Calculated properties

Ba3SiO (Pnma); HSE06 hybrid DFT; net moment: 0.00 μB/atom